First-principles data

We ran ωB97M(2) with measured sublimation enthalpies and rev-vdW-DF2's formation energy of the solid on the reaction Ni(acac)2(g) + 4 SiH3Cl(g) → NiSi2(s) + 2 SiCl2(g) + 3 C2H2(g) + 4 CO(g) + 10 H2(g) (acac: acetylacetonate) (remark: the same calculation in ωB97M-V missed its lab check) and found that its reaction enthalpy at 298 K is 12.40 eV. When the reaction Ni(CH2CHCH2)Cp(g) + 15/4 Al(CH3)3(g) → NiAl(s) + 11/4 Al(CH3)2Cp(g) + 27/4 H2(g) is calculated with ωB97M(2) with measured sublimation enthalpies and rev-vdW-DF2's formation energy of the solid (remark: the same calculation in ωB97M-V missed its lab check), the reaction enthalpy at 298 K is 1.94 eV. When the reaction RhF6(g) + 5 SiH2I2(g) → RhSi(s) + 3/2 SiF4(g) + 5/2 SiI4(g) + 5 H2(g) is calculated with ωB97M(2) with measured sublimation enthalpies and rev-vdW-DF2's formation energy of the solid (remark: the same calculation in ωB97M-V missed its lab check), the reaction enthalpy at 298 K is -19.48 eV. We ran CCSD(T) with measured sublimation enthalpies and rev-vdW-DF2's formation energy of the solid on the reaction NiCp2(g) + 1/3 Si3H8(g) → NiSi(s) + 2 CpH(g) + 1/3 H2(g) and found that its reaction enthalpy at 298 K is -1.51 eV. We ran ωB97M(2) with measured sublimation enthalpies and rev-vdW-DF2's formation energy of the solid on the reaction 2 Ni(iPr-dad)2(g) + SiHCl3(g) → Ni2Si(s) + 4 CH3CHCH2(g) + 4 CH3CN(g) + 4 C2H4(g) + 4 HCN(g) + 3 H2(g) + 3 HCl(g) (iPr-dad: 1,4-diisopropyl-1,4-diazabutadiene) (remark: the same calculation in ωB97M-V missed its lab check) and found that its reaction enthalpy at 298 K is 12.62 eV. We ran ωB97M(2) with measured sublimation enthalpies and rev-vdW-DF2's formation energy of the solid on the reaction Ir(EtCp)(cod)(g) + AlCl3(g) + 6 H2(g) → IrAl(s) + 15/2 C2H4(g) + 3 HCl(g) (cod: 1,5-cyclooctadiene) (remark: the same calculation in ωB97M-V missed its lab check) and found that its reaction enthalpy at 298 K is 4.70 eV. We ran CCSD(T) with measured sublimation enthalpies and rev-vdW-DF2's formation energy of the solid on the reaction Pt(acac)2(g) + 3 SiH2Cl2(g) → PtSi(s) + 2 CH3C(O)CHCCH2(g) + 2 SiCl2(g) + H2(g) + 2 HCl(g) + 2 H2O(g) (acac: acetylacetonate) and found that its reaction enthalpy at 298 K is 4.74 eV. When the reaction Ir(CH2CHCH2)3(g) + 21 O3(g) → Ir(s) + 9 CO2(g) + 9/2 H2(g) + 21 O2(g) + 3 H2O(g) is calculated with CCSD(T) with measured sublimation enthalpies, the reaction enthalpy at 298 K is -77.97 eV.